| formula | symmetry | system | method | electronic density of states near the Fermi level (within about 0.4 eV) [states/eV per atom] |
|---|---|---|---|---|
| orthorhombic Co1 Ga2 | Cmcm | - | MS-PBEl | 0.391 |
| 4Hc-tantalum diselenide | - | Sn<sub>Ta</sub> center (site 1 of 2), site fraction 1/12 | optB88-vdW | 0.647 |